{"compound": "orthorhombic ordered Mg0.25Cd0.75S0.25Te0.75", "space_group": "Amm2, #38", "method": "PBEsol", "B_0 [GPa]": 43}